We ran RPBE//rev-vdW-DF2 on the NO adlayer on the Mo/N-terminated β-Mo<sub>2</sub>N(001) surface (A = 1.08 nm²) (remark: not checked against measurements; the surface itself rearranges) and found that its ΔE<sub>ads</sub> per adsorbate (mean, 13.9 nm^-2, negative = exothermic) is -1.60 eV, its ΔE<sub>ads</sub> per adsorbate (mean, 14.8 nm^-2, negative = exothermic) is -1.42 eV and its ΔE<sub>ads</sub> per adsorbate (mean, 16.7 nm^-2, negative = exothermic) is -1.14 eV. We ran DD-RSH-CAM on Ta on Zr's site in monoclinic ZrO2 (P21/c) and found that its nearest-neighbor Ta-O distance (charge state +1) is 1.93 angstrom, its tantalum displacement from the lattice site in the +1 charge state is 0.02 angstrom, its nearest-neighbor Ta-O distance (charge state 0) is 2.01 angstrom, its tantalum displacement from the lattice site in the 0 charge state is 0.02 angstrom, its nearest-neighbor Ta-O distance (charge state -1) is 2.08 angstrom and its tantalum displacement from the lattice site in the -1 charge state is 0.09 angstrom. When an O atom (bonded to 4 In; 3.05 Å from the defect) at an O vacancy (charge +2; the missing O was bonded to 3 In; nearest metals In at 2.3 Å, In at 2.5 Å, In at 3.0 Å, In at 3.2 Å and In at 3.5 Å) in non-crystalline In–Ga–Zn oxide with [In]:[Ga]:[Zn] = 10:1:1 is calculated with LAK on r²SCAN geometries (remark: such values missed their lab check; a learned potential made the glass), the C_Q(¹⁷O) is -1.14 MHz. When a H<sub>i</sub> center in CuAl<sub>2</sub> (I4/mcm, no. 140) (H at its preferred site, with 2 Al in its coordination shell) is calculated with r2SCAN meta-GGA, the lowest of the three local vibrational mode energies of H (host atoms fixed) is 37 meV, the intermediate ħω of the three localized H modes in a rigid host lattice is 60 meV and the vibrational quantum hν of H in a rigid host (stiffest of three modes) is 265 meV.